Simulation summary

At the optPBE-vdW level, NiCo2Ti3Si3 [Cm] (remark: doubtful: it includes the strain energy of another functional's geometry) shows a heat of formation of -0.35 eV per atom.
According to HISS, Co2ZrEr [Fm-3m] (-3% biaxial strain in the (110) plane) has a net magnetic moment μ of 1.08 μB/atom.
At the PET-OMAD-S (machine-learned potential) level, VTi4Ge3 [I4/mcm] shows a heat of formation of -0.71 eV per atom.
At the GFN1-xTB (tight binding) level, SnPb2Si13 [P-42m] (-2.4% biaxial strain in the (001) plane) shows a strain-induced change in total energy of 9.175 meV per atom and an average of the two in-plane principal stresses (tension taken as positive) of -2.484 GPa.